First-principles data

ωB97M-V//ωB97X-D3(BJ) gives the gas-phase protolysis Al(N(CH3)2)3 + HI → Al(N(CH3)2)2I + HN(CH3)2 a reaction enthalpy at 298 K of -67.1 kJ/mol, a Gibbs energy of reaction at 100 °C and 1 bar of -81.1 kJ/mol, a Gibbs energy of reaction at 200 °C and 1 bar of -84.8 kJ/mol, a Gibbs energy of reaction at 300 °C and 1 bar of -88.2 kJ/mol and a Gibbs energy of reaction at 400 °C and 1 bar of -91.6 kJ/mol.